Calculations on a-Si–As–Sb–Se (12 at.% Si, 17 at.% As, 27 at.% Sb and 44 at.% Se) with r²SCAN+rVV10 (remark: a learned potential made the glass) yield a density of 4.644 g/cm³, a Young's modulus of 18.7 GPa, a mean coordination of 2.72, a mean bond length of 2.529 Å and a formation energy of -0.159 eV/atom.